WS2, S primary knock-on atom (PKA), 2H polytype, bonded to 3 W, 150-atom cell at 0 K, at r2SCAN+rVV10's lattice, kicked along [-0.18 -0.82 1 0.12], 50° from pointing at a bonded neighbour, on a line that passes 0.8 Å from the W atom 3.9 Å ahead
functional: r2SCAN molecular dynamics
highest kinetic energy reached by any atom except the primary knock-on atom after a recoil of 6.91 eV: 0.8 eV
highest kinetic energy reached by any atom except the primary knock-on atom after a recoil of 9.95 eV: 1.2 eV
highest kinetic energy reached by any atom except the primary knock-on atom after a recoil of 10.9 eV: 1.2 eV
highest kinetic energy reached by any atom except the primary knock-on atom after a recoil of 11.9 eV: 1.0 eV